Task: estimate the DFT-r2SCAN result for La2W2C3 (C2/m).
Answer: electron occupation of the 5d subshell per lanthanum atom 2.2, electron occupation of the 4f subshell per lanthanum atom 0.2, occupied La 4f band centre relative to E$_F$ -1.89 eV, electron occupation of the 5d subshell per tungsten atom 4.7, occupied W 5d band centre relative to E$_F$ -3.12 eV and electron occupation of the 2p subshell per carbon atom 3.2

Q: What does DFT-r2SCAN give for Y2TiPt4Si3 (P-4m2)?
A: The orbital-resolved DOS at E$_F$ for Y 4d (eV⁻¹ per Y atom) is 0.85, the orbital-resolved DOS at E$_F$ for Ti 3d (eV⁻¹ per Ti atom) is 1.40, the orbital-resolved DOS at E$_F$ for Pt 5d (eV⁻¹ per Pt atom) is 0.51 and the orbital-resolved DOS at E$_F$ for Si 3p (eV⁻¹ per Si atom) is 0.44.

Q: What does r2SCAN+rVV10 give for CLaY (Pmmn, no. 59)?
A: The magnetic moment is 0.0 μB per atom.

Q: What does DFT-r2SCAN give for Pb2YbSbO6 (C2/m)?
A: The electron occupation of the 2p subshell per oxygen atom is 5.0 and the occupied O 2p band centre relative to the VBM is -2.37 eV.

Task: estimate the DFT-r2SCAN result for BaGe$_2$Pd$_2$ (P4/nmm, no. 129).
Answer: heat of formation -0.7 eV per atom

Q: What does DFT-r2SCAN give for Mg3Au (P63/mmc)?
A: The interband imaginary permittivity ε″ at 3 eV is 10 and the interband imaginary permittivity ε″ at 5 eV is 2.5.

Task: estimate the DFT-r2SCAN result for C$_4$Ca$_3$Co (C2/m, no. 12).
Answer: stiffness matrix element C$_{46}$ 10.8 GPa

Q: What does r2SCAN+rVV10 give for FrCmTe2 (R-3m)?
A: The m$_h$* (ab plane) is 0.48 m0 and the m*$_h$,∥c is 4.7 m0.

Task: estimate the DFT-r2SCAN result for monazite-type CaO$_4$S.
Answer: E$_g$ (r2SCAN, no SOC) 7.04 eV

Q: What does r2SCAN+rVV10 give for Cs3Ag2PbCl9 (P-3m1)?
A: The V/N is 29 Å3/atom.

Q: What does DFT-r2SCAN give for Ba2PdPtIn4 (Amm2)?
A: The hyperbolic window width is 0.00 eV and the average interband contribution to Im(ε) in the 800–2500 nm range is 34.

Q: What does r2SCAN+rVV10 give for YPoBr (Pmmn)?
A: The average Bader charge of Y is 1.90 e, the average Bader charge of Po is -1.16 e and the average Bader charge of Br is -0.73 e.